{"formula": "ordered Ge0.25Si0.75", "sg": "P3m1, no. 156", "case": "at 2 GPa", "xc": "DFT (r2SCAN)", "mean atomic volume [Å^3/atom]": 20}
{"formula": "Ni3In", "sg": "I4/mmm, no. 139", "xc": "hybrid DFT (HSE06)", "lowest q = 0 optical phonon frequency ν_opt (minus sign if imaginary) [cm⁻¹]": 154.6}